| compound | symmetry | system | functional | remark | result |
|---|---|---|---|---|---|
| HfZr2Se2Te4 | Cm, #8 | - | LAK | doubtful: it includes the strain energy of another functional's geometry | enthalpy of formation -1.08 eV atom⁻¹ |
| LaFe | R-3m | - | HISS | - | electronic DOS in a window of about ±0.4 eV centered on the Fermi energy 0.678 states/eV per atom; spin polarization near the Fermi level 1.46 %; largest local spin magnetic moment μ_spin 2.887 μB |
| bcc V | - | substitutional titanium (Ti(V)), 3.12% Ti | PBEsol | - | electronic DOS in a window of about ±0.4 eV centered on the Fermi energy 1.611 states/eV per atom |
| W2P3 | C2/m, #12 | - | r2SCAN+SOC | - | electronic DOS in a window of about ±0.4 eV centered on the Fermi energy 0.331 states/eV per atom |
| Zr2NiZn3 | P63/mmc, #194 | - | PBEsol | - | enthalpy of formation -0.35 eV atom⁻¹ |
| CsCl-type RuSi | Pm-3m, #221 | iron at the silicon position (Fe(Si)), 1 in 16 | PBEsol | - | electronic DOS in a window of about ±0.4 eV centered on the Fermi energy 0.261 states/eV per atom; spin polarization near the Fermi level -23.32 %; net μ_spin per cell 4.138 μB; largest local spin magnetic moment μ_spin 3.119 μB |
| Ga3Al2N2Sb2P | Cm | - | PBEsol | - | electronic DOS in a window of about ±0.4 eV centered on the Fermi energy 0.200 states/eV per atom; enthalpy of mixing ΔH_mix from the Cm end members Ga3Al2N2P3 and Ga3Al2N2Sb3 31.13 meV atom⁻¹ |
| HfTiSi | P-62m | - | PET-OMat-S (machine-learned potential) | - | B_0 138 GPa |
| ordered K0.5Na0.5AlSi | P4mm, #99 | gallium at the aluminum position (Ga(Al)), 1 in 16 | HSE06 | - | theoretical widest band gap in the vicinity of the Fermi level 0.308 eV; theoretical HOMO-LUMO gap 0.308 eV |
| NiAgF2 | R-3m, #166 | (11-20) surface, 7.3 Å film | AM05 | doubtful | electronic DOS in a window of about ±0.2 eV centered on the Fermi energy 0.379 states/eV per atom; spin polarization near the Fermi level -73.92 % |
| TiCo3 | I4/mmm, #139 | (100) surface, 3.6 Å film | r2SCAN | doubtful | work function Φ 3.69 eV |
| ordered In0.75Al0.25As | Pm, #6 | neutral arsenic monovacancy (V(As)) (site 2 of 8), 32-atom cell, from the pure elements | LDA | doubtful: it includes the strain energy of another functional's geometry | ΔE_f 2.17 eV |